DFT results

| compound | case | functional | remark | adsorption energy (negative if bound) [eV] |
|---|---|---|---|---|
| adsorbed Pt(PF$_{3}$)$_{4}$ on alpha-cristobalite SiO$_{2}$(101), 4.9 single SiOH/nm² | intact molecule, surface coverage 0.61 nm^-2 | rev-vdW-DF2//r2SCAN+rVV10 | the same calculation in r2SCAN+rVV10 missed its lab check | -0.53 |